{"formula": "Al₂BRh₆ (111)", "sg": "Fm-3m", "case": "t_film = 18.0 Å", "xc": "r2SCAN", "surface energy [J/m²]": 1.99}
{"formula": "Ti2Nb3Ru5", "sg": "C2/m", "case": "(100) surface, 12.9 Å film", "xc": "r2SCAN", "surface energy [J/m²]": 2.52}
{"formula": "As₂CsRu₂ (101)", "sg": "I4/mmm", "case": "t_film = 11.6 Å", "xc": "r2SCAN", "surface energy [J/m²]": 1.09}
{"formula": "InLa₂O₆Sc (010)", "sg": "P2₁/c", "case": "t_film = 11.3 Å", "xc": "LDA", "remark": "doubtful: it includes the strain energy of another functional's geometry", "surface energy [J/m²]": 1.39}
{"formula": "AgCu₂Pt (110)", "sg": "P4/mmm", "case": "t_film = 7.9 Å", "xc": "rev-vdW-DF2", "remark": "doubtful: it includes the strain energy of another functional's geometry", "surface energy [J/m²]": 1.71}
{"formula": "Au₂Cu₄Pt₃ (001)", "sg": "C2/m", "case": "t_film = 15.6 Å", "xc": "PET-OMat-S (machine-learned potential)", "surface energy [J/m²]": 1.83}
{"formula": "BrCl₅Cs₂Ge (100)", "sg": "I4mm", "case": "t_film = 7.3 Å", "xc": "r2SCAN", "surface energy [J/m²]": 0.12}
{"formula": "TiAl", "sg": "I41/amd", "case": "(001) surface, 13.1 Å film", "xc": "LDA", "remark": "doubtful: it includes the strain energy of another functional's geometry", "surface energy [J/m²]": 1.87}
{"formula": "FeGa₄Rh₅ (110)", "sg": "P4/mmm", "case": "t_film = 4.2 Å", "xc": "r2SCAN", "surface energy [J/m²]": 1.71}
{"formula": "Rb2TaCl6", "sg": "Fm-3m", "case": "(111) surface, 17.2 Å film", "xc": "PBEsol", "surface energy [J/m²]": 0.07}
{"formula": "Al₄Ni (110)", "sg": "I4/mmm", "case": "t_film = 7.8 Å", "xc": "r2SCAN", "surface energy [J/m²]": 1.43}
{"formula": "La2CuSi", "sg": "R3m", "case": "(11-20) surface, 6.3 Å film", "xc": "PBEsol", "surface energy [J/m²]": 1.10}
{"formula": "Co₄Rh₃ (11-20)", "sg": "R3m", "case": "t_film = 6.5 Å", "xc": "PBEsol", "surface energy [J/m²]": 2.65}
{"formula": "Hf₂Mg₂Ti (110)", "sg": "I4/mmm", "case": "t_film = 6.4 Å", "xc": "LDA", "remark": "doubtful: it includes the strain energy of another functional's geometry", "surface energy [J/m²]": 1.77}
{"formula": "In₆YZr₅ (001)", "sg": "Immm", "case": "t_film = 13.4 Å", "xc": "HSE06", "remark": "doubtful: it includes the strain energy of another functional's geometry", "surface energy [J/m²]": 1.43}
{"formula": "SrMgGe", "sg": "Pnma", "case": "(001) surface, 16.9 Å film", "xc": "r2SCAN", "surface energy [J/m²]": 0.77}
{"formula": "IrKS₂ (11-20)", "sg": "R3m", "case": "t_film = 5.5 Å", "xc": "SevenNet-l3i5 (machine-learned potential)", "surface energy [J/m²]": 0.65}
{"formula": "Co₄CuSc₅ (101)", "sg": "P4/mmm", "case": "t_film = 12.0 Å", "xc": "HSE06", "remark": "doubtful: it includes the strain energy of another functional's geometry", "surface energy [J/m²]": 2.15}
{"formula": "Ta2W2C3Si", "sg": "C2/m", "case": "(010) surface, 6.1 Å film", "xc": "HSE12s", "remark": "doubtful: it includes the strain energy of another functional's geometry", "surface energy [J/m²]": 2.50}
{"formula": "CuMgP (110)", "sg": "F-43m", "case": "t_film = 6.1 Å", "xc": "PET-OMat-S (machine-learned potential)", "surface energy [J/m²]": 0.75}
{"formula": "Hf₄IrRu₃ (100)", "sg": "I4/mmm", "case": "t_film = 9.1 Å", "xc": "r2SCAN", "surface energy [J/m²]": 2.17}
{"formula": "Ge₂Nb₂Ta (100)", "sg": "P4/mbm", "case": "t_film = 10.2 Å", "xc": "BEEF-vdW", "remark": "doubtful: it includes the strain energy of another functional's geometry", "surface energy [J/m²]": 2.07}
{"formula": "Al₄Cu₂Ti₃ (010)", "sg": "C2/m", "case": "t_film = 6.4 Å", "xc": "r2SCAN", "surface energy [J/m²]": 1.88}
{"formula": "CuPt₂Ti (110)", "sg": "P4/mmm", "case": "t_film = 6.8 Å", "xc": "TM", "remark": "doubtful: it includes the strain energy of another functional's geometry", "surface energy [J/m²]": 1.89}